DFT results

formula  symmetry  system  method  remark  result  measured
NiP  Cmcm, No. 63  -  rSCAN  -  D(E) averaged from about 0.2 eV below to about 0.2 eV above E_F 0.388 states/eV per atom; average band velocity magnitude at E_F 6.933 10⁵ m/s  -
Rh2NiCu  Cm, No. 8  uniaxially strained by -1.5% along [100]  r2SCAN  -  D(E) averaged from about 0.2 eV below to about 0.2 eV above E_F 1.302 states/eV per atom; average band velocity magnitude at E_F 2.172 10⁵ m/s  -
WMo3N2  Imm2  -  PBEsol  -  D(E) averaged from about 0.2 eV below to about 0.2 eV above E_F 0.539 states/eV per atom  -
Cd2BiCl  R-3m, No. 166  -  r2SCAN  -  D(E) averaged from about 0.2 eV below to about 0.2 eV above E_F 0.270 states/eV per atom; average band velocity magnitude at E_F 7.168 10⁵ m/s  -
Cs2InBiCl6  P4/mmm  +3% shear strain between [110] and [001]  r2SCAN  doubtful  D(E) averaged from about 0.2 eV below to about 0.2 eV above E_F 0.164 states/eV per atom  -
AuCu3-type LaTl3  -  -  PBE  -  D(E) averaged from about 0.2 eV below to about 0.2 eV above E_F 0.585 states/eV per atom; average band velocity magnitude at E_F 5.872 10⁵ m/s; intraband plasma frequency ω_p (isotropic average) 5.372 eV; directionally averaged resistivity–mean free path product 13.26 10⁻¹⁶ Ω m²  -
ordered Sn0.5Ge0.5  Pmma, No. 51  shear strain of +2.25% between the [100] and [010] directions  PBE+D3(BJ)  doubtful  D(E) averaged from about 0.2 eV below to about 0.2 eV above E_F 0.100 states/eV per atom  -
Hf3TiN4  Pm-3m  -1.2% uniaxial strain along [111]  r2SCAN  -  D(E) averaged from about 0.2 eV below to about 0.2 eV above E_F 0.353 states/eV per atom  -
D03 Fe3Ga  Fm-3m  -  PBE  -  D(E) averaged from about 0.2 eV below to about 0.2 eV above E_F 0.937 states/eV per atom; average band velocity magnitude at E_F 2.568 10⁵ m/s; spin polarization around the Fermi energy -44.59 %; maximum site-projected spin moment 2.423 μB  ordered moment = 2.18 μB (for Fe, 298 K, site D)
ordered Ba0.5Ca0.5CuO2  Amm2, No. 38  4 GPa  WC  -  D(E) averaged from about 0.2 eV below to about 0.2 eV above E_F 0.183 states/eV per atom  -
Al4C2Ge  R3m, No. 160  -  optB86b-vdW  -  D(E) averaged from about 0.2 eV below to about 0.2 eV above E_F 0.271 states/eV per atom  -
WReO6  P4/mmm, No. 123  9 GPa  PBE  -  D(E) averaged from about 0.2 eV below to about 0.2 eV above E_F 0.165 states/eV per atom  -
ordered Si0.5Ge0.25Sn0.25  P3m1, No. 156  +1.2% biaxial strain parallel to (10-10)  SCAN  -  D(E) averaged from about 0.2 eV below to about 0.2 eV above E_F 0.018 states/eV per atom  -
AlV  P-6m2, No. 187  +0.75% biaxial strain parallel to (0001)  LDA  -  D(E) averaged from about 0.2 eV below to about 0.2 eV above E_F 0.694 states/eV per atom; E_strain 1.786 meV/atom; average in-plane stress (σ_xx + σ_yy)/2 (tensile > 0) 2.614 GPa  -
ordered Sn0.125Ge0.875  Amm2, No. 38  -  PBEsol  -  D(E) averaged from about 0.2 eV below to about 0.2 eV above E_F 0.049 states/eV per atom  -
Sb2PAs  R3m, No. 160  -  PBE  -  D(E) averaged from about 0.2 eV below to about 0.2 eV above E_F 0.202 states/eV per atom  -
B2 RuAl  Pm-3m, No. 221  -  PBE  -  D(E) averaged from about 0.2 eV below to about 0.2 eV above E_F 0.820 states/eV per atom; average band velocity magnitude at E_F 5.409 10⁵ m/s  -
Ba3Al2Si2  Immm, No. 71  -  r2SCAN  -  D(E) averaged from about 0.2 eV below to about 0.2 eV above E_F 0.403 states/eV per atom  -
WRu2  Fd-3m, No. 227  -  RPBE  -  D(E) averaged from about 0.2 eV below to about 0.2 eV above E_F 1.319 states/eV per atom  -
RuB4  Pnnm, No. 58  uniaxially strained by -2.4% along [100]  PBEsol  doubtful  D(E) averaged from about 0.2 eV below to about 0.2 eV above E_F 0.200 states/eV per atom  -
VNbC2  P-6m2, No. 187  10 GPa  r2SCAN  doubtful: the cells may be in different spin or electronic states, so their differences needn't come from the stated change  D(E) averaged from about 0.2 eV below to about 0.2 eV above E_F 0.538 states/eV per atom; average band velocity magnitude at E_F 3.436 10⁵ m/s; spin polarization around the Fermi energy 16.23 %; maximum site-projected spin moment 0.750 μB  -
ZrWSi2  Pmmm, No. 47  3 GPa  r2SCAN  -  D(E) averaged from about 0.2 eV below to about 0.2 eV above E_F 0.510 states/eV per atom; average band velocity magnitude at E_F 5.862 10⁵ m/s  -
PtPdNi2Si4  Pm  -  vdW-DF2  -  D(E) averaged from about 0.2 eV below to about 0.2 eV above E_F 0.300 states/eV per atom  -
ordered Ba0.5Sr0.5Ga4  C2/m, No. 12  -  PBE  -  D(E) averaged from about 0.2 eV below to about 0.2 eV above E_F 0.255 states/eV per atom  -